- Y5SiSe5 (P-1), neutral Y vacancy (site 3 of 3), 33-atom cell, from the pure elements: MACE-MPA-0 (machine-learned potential) formation energy 3.76 eV
- Y2ZrRh3 (P-3m1, no. 164), (10-10) face, 16.3-Å-thick slab: r2SCAN N(E) within ~0.2 eV of EF 0.498 states/eV per atom